Calculated properties

formula; space group; system; method; ¹¹B isotropic HFCC [MHz]; dipolar hyperfine coupling T of ¹¹B (A∥ = a_iso + 2T) [MHz]; e²qQ/h for ¹¹B [MHz]; net spin within the atom's Voronoi cell [electrons]
h-BN; P63/mmc; B on N's site next to B on N's site, at the measured lattice, charge -1, spin 1/2, about Cs symmetry, nucleus: B with 2 N at 1.47 to 1.51 Å and 1 B at 1.69 Å, 1.69 Å from the atom with the most spin, mean of 2 alike; DD-PBE0 on HSE06 geometries; 27.2; 8.59; 3.28; 0.125